First-principles data

The (11-20) surface of Ti2InN (R-3m) (9.2 Å film) was studied in HSE, where its computed band gap equals 0.00 eV. As measured, bulk Ti2InN (Cr2AlC type, P63/mmc) has a band gap of 0 eV (a metal, no gap).

titanium orthosilicate (#88) was studied in HSE, where its computed band gap equals 4.12 eV.

Within GGA-PBEsol, BaAgVTe3 (P21/m) is found to have a computed band gap of 0.00 eV.

The (10-10) surface of BaNiGa2 (R-3m) (7.2 Å film) was studied in HSE, where its computed band gap equals 0.00 eV.

Within PBEsol+DMFT, Sc4RuZnGa2 (R-3m) is found to have a computed band gap of 0.00 eV.

The (100) surface of Ga2BN3 (Imm2) (4.4 Å film) was studied in vdW-DF2, where its computed band gap equals 1.00 eV.

Within HSE, K₂SrCr₂O₈ (#166) is found to have a computed band gap of 4.45 eV.

Within HSE, Ba2Sc2CuAgSe6 (Pm) is found to have a computed band gap of 1.41 eV.

The (110) surface of MgScZr2 (Pmm2) (7.7 Å film) was studied in HSE, where its computed band gap equals 0.00 eV.

Within HSE, the (112̄0) face of Pb₄CdS₃Se₂ (#160) (4.2 Å film) is found to have a computed band gap of 2.52 eV.

Within HSEsol, a film with its surfaces parallel to the (0001) planes of trigermanium tetranitride (about 8 Å thick, with Sb for the outermost N) is found to have a computed band gap of 1.33 eV.

ordered Sr₀.₂₅Ca₀.₇₅Ag (#123) was studied in HSE, where its computed band gap equals 0.00 eV.